[SevenNet-l3i5+D3(BJ) (machine-learned potential)] YFClI (space group R3m) (remark: without LO-TO splitting): highest zone-center phonon frequency = 306 cm-1
[PBEsol] cadmium thioindate (space group I4̄2m), [001]–[100] shear strain: +3% (remark: without LO-TO splitting): highest zone-center phonon frequency = 322 cm-1; vs expt.: unstrained CdIn2S4 (spinel, Fd-3m): highest zone-centre phonon = 366 cm⁻¹ (300 K, A1g, Raman)